{"compound": "SiMe3(NHSiMe3) adsorbed on Si(111), with one H on each top Si atom", "system": "0.87 intact molecules per nm²", "method": "r²SCAN+rVV10", "closest-contact distance between adsorbate H and surface H atoms not bonded to each other [Å]": 2.42}